Computed values

Formula; Symmetry; System; Theory; Remark; Result
ruthenium metal; P63/mmc, #194; unsupported (0001) film with a thickness of 0.64 nm, made, slab of 3 atomic layers, ordered O adlayer (7.9 atoms/nm²) on the top surface; DFT (r2SCAN); this method missed its lab check on elements' work functions; average work function of the top and bottom surfaces 5.32 eV
bare copper(111); -; full inhibitor layer of 3-hexyne (bound by hexyne → C6H9* + ½ H2), grafting density 2.7 molecules/nm², 1.48 nm² simulation cell; r2SCAN+rVV10; -; work function 3.19 eV
NO adsorbate layer on the Si termination of hexagonal MoSi2(10-11); -; lateral cell area: 1.07 nm²; rev-vdW-DF2; -; "eΦ at an adsorbate coverage of 1.9 per nm² 5.28 eV; average Bader charge per adsorbate at a coverage of 1.9 nm⁻² -2.05 e; eΦ at an adsorbate coverage of 2.8 per nm² 5.32 eV; average Bader charge per adsorbate at a coverage of 2.8 nm⁻² -2.12 e"
iridium; Fm-3m, #225; unsupported (110) film with a thickness of 0.95 nm, made, 7 monolayers; PBEsol on rescaled r2SCAN geometries; this method missed its lab check on elements' work functions; work function 5.13 eV